| Compound | System | Method | Remark | Result |
|---|---|---|---|---|
| aqueous Si(OH)3-CH2CH2SiH3 + H2O reaction (Si–C cleavage, cluster model of SiC or SiCO) | 3 further explicit waters, in pure water, direct path with no adduct | ωB97M-V/SMD//B3LYP-D4 | this method missed its lab check | gas-phase electronic part of the Gibbs energy barrier at 25 °C 152.6 kJ/mol; continuum solvation part of the Gibbs energy barrier at 25 °C -2.9 kJ/mol; zero-point part of the Gibbs energy barrier at 25 °C 1.3 kJ/mol; thermal enthalpy part of the Gibbs energy barrier at 25 °C -4.4 kJ/mol; entropic (-TΔS) part of the Gibbs energy barrier at 25 °C 54.1 kJ/mol |
| the reaction AlH2F* → AlH2* + F* on Al-terminated Al3Ta(110) | - | rev-vdW-DF2 | this method missed its lab check; the top lies below the separated reactants or products | activation barrier from the adsorbed reactant 0.61 eV; energy of the transition state relative to the gas-phase reactant -1.42 eV |
| otherwise H-covered Si(001)-2×1 | reaction SiH3CH3(g) → SiH2CH3* + H* (dissociative adsorption) at the two atoms of one dimer (bare Ge and bare Ge), 2.36 nm² cell | transition-state theory on RPBE//r2SCAN+rVV10 | r2SCAN+rVV10 missed its lab check on barriers | log10 of the rate of crossing the barrier in s⁻¹ (from the gas at 1 Torr, per free site, 400 °C) -3.7; log10 of the rate of crossing the barrier in s⁻¹ (from the gas at 1 Torr, per free site, 600 °C) -2.4; log10 of the rate of crossing the barrier in s⁻¹ (from the gas at 1 Torr, per free site, 800 °C) -1.5; log10 of the rate of crossing the barrier in s⁻¹ (from the gas at 1 Torr, per free site, 1000 °C) -0.9 |
| amorphous oxide of In and Zn in the atomic ratio 1:3 | Zn atom (bonded to 4 O at 1.87 to 2.28 Å), defect-free, quenched sample 4 | HSE06 on r2SCAN geometries | such values missed their lab check; a learned potential made the glass | quadrupole coupling C_Q of ⁶⁷Zn 41.4 MHz |
| reaction 6 Al(CH3)3(g) + 1/2 [ScCl3]2(g) → Al3Sc(s) + 3 AlCl(g) + 18 CH3(g) | - | rev-vdW-DF2 | this method missed its lab check, putting depositions too far uphill | electronic reaction energy 36.79 eV; reaction free energy with each gas at 1 bar (200 °C) 25.99 eV; reaction free energy with each gas at 1 bar (300 °C) 24.08 eV; reaction free energy with each gas at 1 bar (400 °C) 22.19 eV |
| the gas-phase dissociative ionization e⁻ + HfF4(PMe3) → HfF3(PMe3)⁺ + F + 2 e⁻ | - | PBE0-D3(BJ)//ωB97X-D3(BJ) | not checked against measurements | thermochemical threshold energy at 0 K 12.03 eV |
| tetragonal (P42/nmc) ZrO2 with Ba on 3.12% of the cation sites and Nb on 6.25% of the cation sites | stress-free, one quasi-random Zr29Nb2BaO64 cell | GGA-PBEsol | not checked against measurements; the tetragonal cell is distorted, and is tetragonal only on average | shortest edge of the pseudocubic cell 5.091 Å; middle edge of the pseudocubic cell 5.106 Å; longest edge of the pseudocubic cell 5.211 Å |
| near-interfacial V_O in an amorphous Al2O3/InGaZn4O7 bilayer, both layers amorphous | 2.2 Å into the amorphous InGaZn4O7 from interface 1, total charge +1, reaction: H in the O vacancy → the vacancy + H on a nearby anion | HSE | one path at one site in one model; not checked against measurements | forward barrier 1.58 eV; reverse barrier 1.62 eV; reaction energy (final less initial state) -0.04 eV |
| the reaction CHCHCHCCH* → CHCCHCHC* + H* on Si-terminated NbSi2(10-12) | - | optB88-vdW//rev-vdW-DF2 | not checked against measurements | reaction energy (each species adsorbed separately) 0.15 eV |
| the gas-phase reaction Al(CH3CH(CH3)O)Cl2 → Al(CH3CHO)Cl2 + CH3 | - | optB88-vdW//PBE0-D3(BJ) | not checked against measurements | reaction enthalpy at 298 K 343.4 kJ/mol |
| cleavage of the Si–Br bond in the Si(SiH3)3–Br cluster model of halogen-etched silicon by OH⁻ in aqueous solution | 3 further explicit waters, etchant at 1 mol/L, direct path with no adduct | LC-ωPBE-D3(BJ)/SMD//B3LYP-D4 | this method missed its lab check | Gibbs energy of the reactant complex relative to the separated reactants (25 °C) 44.6 kJ/mol; Gibbs energy of the product complex relative to the separated reactants (25 °C) -77.0 kJ/mol |
| a-InGaZnO4 obtained at a quenching rate of 3 K ps⁻¹ | O atom (bonded to 3 In and 1 Ga; 3.01 Å from the defect) at an O vacancy (charge +2; the missing O was bonded to 1 Ga and 2 Zn; nearest metals Ga at 2.0 Å, Zn at 2.1 Å, Zn at 2.7 Å, Ga at 3.1 Å and Ga at 3.1 Å) | HSE06 on r2SCAN geometries | such values missed their lab check; a learned potential made the glass; the structure isn't a minimum in HSE06; includes a lasting rearrangement of the glass | quadrupole coupling C_Q of ¹⁷O -2.28 MHz |